Simulation summary

formula  space group  case  theory  remark  result  measured
Ir5 V4 W1 (110) surface  No. 123  7.7 Å film  PET-OMat-S (machine-learned potential)  -  surface energy γ 2.94 J/m²  -
As1 La2 Pt3  No. 69  -  vdW-DF2  -  density of electronic states g(E) within roughly 0.4 eV on either side of the Fermi level 0.490 states/eV per atom  -
Hf1 In4 Pd5 (110) surface  No. 123  9.4 Å film  BEEF-vdW  -  theoretical energy band gap 0.00 eV  -
Au1 Cu2 Sn3 (11-20) surface  No. 148  10.9 Å film  HSEsol  -  density of electronic states g(E) within roughly 0.2 eV on either side of the Fermi level 0.324 states/eV per atom  -
La2RhAs2  P63/mmc  (10-10) surface, 11.0 Å film  PET-MAD-S 1.6 (machine-learned potential)  -  surface energy γ 1.23 J/m²  -
NbOBr2  -  Sb substituting for Nb in a sheet, 1 in 8  r2SCAN  -  energy of substitution 4.46 eV  -
α-V2O5  Pmmn  -  HSE06  -  theoretical maximum bandgap in the neighbourhood of the Fermi energy 3.400 eV; theoretical HOMO-LUMO gap 3.400 eV  band gap = 2.24 eV (orthorhombic, semiconducting state, below transition temperature)
Ba2 Ca1 Sr3  No. 38  -  r2SCAN  -  Voigt–Reuss–Hill shear modulus 4.01 GPa; Young's modulus (Voigt–Reuss–Hill average) 10.66 GPa; ω_max(Γ) of the simulation cell 103.5 cm-1; energy of mixing ΔE_mix (reference states: Ba5Ca and Sr5Ca, both in space group P-62m) 10.39 meV per atom; Poisson's ratio (Voigt–Reuss–Hill average) 0.330; isotropic aggregate V_P 2.377 km/s  -
F3 Fr1 Pb1  No. 161  neutral vacant Fr site, 30-atom cell  HSE06  -  theoretical maximum bandgap in the neighbourhood of the Fermi energy 3.287 eV; theoretical HOMO-LUMO gap 0.000 eV  -
Ni2 Ta1 Te2  No. 62  -  r2SCAN+D3(BJ)  -  density of electronic states g(E) within roughly 0.4 eV on either side of the Fermi level 0.466 states/eV per atom  -
Co1 Th1  -  (001)-oriented film, about 8 Å thick, with Ir for the outermost Co  PBEsol  -  work function φ 3.65 eV  -
HfIrNi2Ge2  P4mm  -  PBEsol  -  average volume per atom 14.0 Å3/atom  -
Co1 Ir1 Si2 Sr2  No. 115  Fe at the Ir position, 1 in 4  r2SCAN+rVV10  -  density of electronic states g(E) within roughly 0.4 eV on either side of the Fermi level 0.533 states/eV per atom  -
CdZn3Se4  Amm2  Sb substituting for Se (next to 2 Cd and 2 Zn), 1 in 16  LDA  doubtful: it includes the strain energy of another functional's geometry  energy of substitution 2.47 eV  -
Hf3InP  Cmcm  -  PBEsol  -  density of electronic states g(E) within roughly 0.4 eV on either side of the Fermi level 0.645 states/eV per atom  -
Al3 As3 Ga1 Sb1  No. 38  Be at the Al position (next to 2 As and 2 Sb), 1 in 12  PBEsol  -  energy of substitution 0.68 eV  -